Computed values

DFT-r2SCAN predicts that the (110) face of Ru2NiGeSi2 (space group P4/mmm) (6.3 Å thin film) has a mean distance to the nearest neighbour of 2.444 Å, a distance between the film's outermost nuclei of 4.981 Å and a shortest distance between two atoms of 2.357 Å.